We ran HSEsol+SOC on the (100) surface of SiSn in Pmna (4.2 Å film, hydrogen-capped) and found that its calculated band gap is 2.25 eV.
When MnFe5Al6 (010) in Cmmm, #65 (6.1 Å film) is calculated with r²SCAN, the calculated band gap is 0.00 eV.
When KBr2 in C2/m, #12 is calculated with HSE06, the calculated band gap is 3.31 eV.
We ran HSE06 on Ga3AlP2Sb2 (11-20) in R3m, #160 (8.2 Å film) and found that its calculated band gap is 1.53 eV.
When NaTbSe2 in R-3m, #166 is calculated with HSE06, the calculated band gap is 2.50 eV.
When V2MoSi in Ama2, #40 is calculated with HSE06, the calculated band gap is 0.00 eV.
We ran evGW@r²SCAN on Ba2H2Br3Cl in Pm, #6 and found that its calculated band gap is 7.87 eV.
We ran HSE06 on La4RuIr (100) in Cmmm, #65 (4.7 Å film) and found that its calculated band gap is 0.00 eV.
We ran PBEsol on YNiAl3 (010) in Pnma, #62 (8.0 Å film) and found that its calculated band gap is 0.00 eV.
When ZrPtSe4 in C2/m, #12 is calculated with HSEsol, the calculated band gap is 1.02 eV.
When SrZrPd2 (110) in P4/mmm, #123 (4.8 Å film) is calculated with PBEsol, the calculated band gap is 0.00 eV.
When the (100) surface of Si2C in I-4m2 (9.7 Å film) is calculated with HSE06, the calculated band gap is 0.00 eV.
When the (110) surface of B4CO4 in I-4 (8.1 Å film) is calculated with PBEsol, the calculated band gap is 3.91 eV.
When MgBeGe2P3Sb in P1, #1 is calculated with revPBE0, the calculated band gap is 2.00 eV.
We ran r²SCAN+SOC on Zr2NbBi (110) in P4/mmm, #123 (10.4 Å film) and found that its calculated band gap is 0.00 eV.
When a film with its surfaces parallel to the (010) planes of Zr2PtGe (about 8 Å thick (on the ordered crystal's own axes)) is calculated with HSE06, the calculated band gap is 0.00 eV.
We ran HSE12s on a film with its surfaces parallel to the (100) planes of SrRhZn (about 9 Å thick (on the ordered crystal's own axes), with Cu for the outermost Rh) and found that its calculated band gap is 0.00 eV.
We ran revTPSS on In2Sb4O8BrCl in I4/mmm, #139 and found that its calculated band gap is 0.82 eV.
We ran HSE06 on WCoGe (10-10) in P-62m, #189 (20.7 Å film) and found that its calculated band gap is 0.00 eV.
We ran HSE06 on InGa2BAs4 in Cm, #8 and found that its calculated band gap is 0.66 eV.
When a 2D form of Ga3TeSeS in Cm, #8 (1 layer) is calculated with HSE06+D3, the calculated band gap is 2.33 eV.
We ran LDA on Sc2NiAg in P4/mmm, #123 and found that its calculated band gap is 0.00 eV.
We ran PBEsol on Cd5SeS2Te2 in Cm, #8 and found that its calculated band gap is 0.20 eV.
When the (11-20) surface of SrNiH6 in R-3m (4.7 Å film) is calculated with HSE06, the calculated band gap is 3.96 eV.